Simulation summary

polar orthorhombic (Pca21) Hf0.5Zr0.5O2 with Eu on 12.5% of the cation sites and compensating vacancies on 3.12% of the O sites, stress-free, one quasi-random Hf14Zr14Eu4O62 cell, single domain, axis 1 the long one and 3 along the polarization as counted from fluorite by LDA (remark: not checked against measurements) -> piezo coefficient d33 -2.3 pm/V, piezo coefficient d31 2.9 pm/V, piezo coefficient d32 -3.3 pm/V, piezo coefficient d15 4.3 pm/V, piezo coefficient d24 13.1 pm/V, effective piezoelectric coefficient d33,f of a clamped film along c -2.49 pm/V
polar orthorhombic (Pca21) ZrO2 with Sc on 12.5% of the cation sites and W on 6.25% of the cation sites, stress-free, one quasi-random Zr26Sc4W2O64 cell, single domain, axis 1 the long one and 3 along the polarization as counted from fluorite by r2SCAN (remark: not checked against measurements) -> piezo coefficient d33 -2.6 pm/V, piezo coefficient d31 -8.1 pm/V, piezo coefficient d32 -3.1 pm/V, piezo coefficient d15 -7.5 pm/V, piezo coefficient d24 7.1 pm/V, effective piezoelectric coefficient d33,f of a clamped film along c -5.18 pm/V